Calculated properties

r²SCAN gives Hf$_{6}$CuC$_{4}$ (Cmcm) a states at the Fermi level of 0.31 per eV per atom. r2SCAN+rVV10 predicts that brucite magnesium hydroxide has a nearest neighbours (O–H) of 0.96 Å and a nearest neighbours (Mg–O) of 2.09 Å.